Simulation summary

α-Al2O3 (R-3c), cadmium replacing aluminum (Cd_Al), -1 charge state, 1 × 10²⁰ defects per cm³, excluding phonon scattering by free carriers
functional: r2SCAN + T-matrix and Boltzmann transport
remark: this method missed its lab check on dopants that give free carriers; the defect's scattering is probably a little low; may not be converged in the phonon mesh
300 K lattice thermal conductivity k_⊥c: 27.6 W m-1 K-1
lattice contribution to the thermal conductivity in the c direction at 300 K: 28.7 W m-1 K-1